Computed values

- monoclinic Mg2RhCoSb2 (#15): PBEsol+DMFT largest long-lived d-shell local moment in the paramagnetic state 0.588 Bohr magnetons, max. instantaneous d moment 1.424 Bohr magnetons
- tetragonal Mo3Ge2Si4 (001) (#139), 11.9 Å thick film: BEEF-vdW WF 4.78 eV
- rhombohedral Ti2NbMo3N6 (#146), As(N) (site 1 of 2), 1-in-24 replacement: r²SCAN+SOC near-Fermi-level density of states (DOS, window half-width ≈ 0.4 eV) 0.347 states/eV per atom
- monoclinic Ga6PAs2Sb3 (#8): DFT-HSE06 calculated largest spacing between adjacent energy levels near the Fermi level 0.667 eV, calculated HOMO-LUMO gap 0.667 eV
- CaPtAl2 (R3m), (11-20) surface, 6.5 Å film: DFT-PBEsol WF 3.54 eV
- rhombohedral Zr2Ti2C3N (11-20) (#166), 7.9 Å thick film: vdW-DF3-opt1 (remark: doubtful: it includes the strain energy of another functional's geometry) surface energy 3.23 J/m2
- monoclinic Ge2SbSe3 (#11): r²SCAN+SOC (remark: doubtful: it includes the strain energy of another functional's geometry) ΔHf -0.14 eV atom⁻¹
- monoclinic Na2Ga2SSe3 (#5), neutral V(Ga), 48-atom host supercell, chemical potentials taken from the elemental phases: DFT-PBEsol formation enthalpy 3.50 eV
- orthorhombic Y2Ni3 (#64): MS1 calculated bandgap 0.00 eV
- tetragonal Ti4IrAg (#123): r²SCAN-L calculated bandgap 0.00 eV
- tetragonal ScCr2Ga4 (101) (#139), 3.9 Å thick film: MACE-MPA-0 (machine-learned potential) surface energy 1.14 J/m2
- tetragonal Cd5Se4Te (100) (#82), 9.7 Å thick film: DFT-PBEsol EA 4.53 eV